loss of NH2 from RuCl(NH2) to give RuCl in the gas phase; r2SCAN-D4//ωB97X-D3(BJ) (remark: not checked against measurements); BDE at 0 K: 3.19 eV
Ca-doped tetragonal (P42/nmc) Hf0.5Zr0.5O2 with Ca on 9.38% of cation sites and compensating vacancies on 4.69% of O sites, zero external stress, random alloy modelled by one Zr15Hf14Ca3O61 SQS; HSE06 (remark: the same calculation in r2SCAN+rVV10 missed its lab check; the tetragonal cell is distorted, and is tetragonal only on average; nearer to cubic than to tetragonal); one third of the trace of the static dielectric tensor at fixed strain: 25.0; lowest principal low-frequency permittivity at constant strain, electronic plus ionic: 21.4; middle principal static relative permittivity at fixed strain: 25.5; largest principal static εr at constant strain: 28.2
amorphous indium gallium zinc oxide with an atomic ratio of In:Ga:Zn = 1:2:1, O atom (bonded to 2 Ga and 1 Zn; 2.89 Å from the defect) at interstitial H (charge +1; as a hydroxyl; nearest metals Ga at 2.4 Å, Ga at 2.4 Å, Zn at 2.4 Å, Ga at 2.7 Å and Zn at 2.8 Å); r²SCAN (remark: not checked against measurements; a learned potential made the glass; without the cell's charged background, about 0.2 eV higher per unit of positive charge; with the core hole its sign may differ); initial-state O 1s core-level shift (CLS) from the mean O binding energy in the defect-free film: 0.14 eV; change in the atom's initial-state O 1s binding energy on introducing the defect: 0.07 eV
F_O defect in a-In-Ga-O (In/Ga = 1/2), substituting for O that had Ga neighbors at 1.93, 1.95 and 1.97 Å and one In at 2.15 Å, Fermi energy at the conduction band edge, with respect to ½F2 and ½O2; r²SCAN (remark: a learned potential made the glass; not checked against measurements; one site in one model; may include the glass's own relaxation); formation energy in charge state +1: -1.07 eV
ordered Hf0.5Zr0.5O2 in Pc, O monovacancy (V_O), polar orthorhombic phase, Hf and Zr in alternate (001) planes, charge +2, on the O site with 2 Hf at 2.04 to 2.14 Å and 1 Zr at 2.17 Å, atom: Hf with 6 O at 2.04 to 2.17 Å, 2.3 Å from the defect; PBEsol ΔSCF on r2SCAN geometries (remark: such values missed their lab check, which had only other elements; the frozen core may make Hf's shifts 10 to 20% too large); Hf 4f core-level shift relative to the perfect crystal: 0.46 eV
gas-phase dissociative ionization e⁻ + Zn(iBu) → Zn + iBu⁺ (rearranged) + 2 e⁻; CCSD(T)//ωB97X-D3(BJ) (remark: not checked against measurements); thermodynamic energy threshold E_thr at 0 K: 7.24 eV
the reaction BH2F* → BH2* + F* on W(110); non-spin-polarized r2SCAN+rVV10//rev-vdW-DF2 in VASP (remark: the same calculation in rev-vdW-DF2 missed its lab check; these minima needn't be the lowest); forward reaction barrier relative to the local minimum directly before the TS: 0.477 eV; ETS − E(local minimum just after the TS): 0.573 eV
reaction Co(NO)* → Co* + NO* on Si-terminated CoSi2(111); RPBE//rev-vdW-DF2 (remark: an earlier saddle may be higher); reaction barrier measured from the adsorbed reactant: 1.83 eV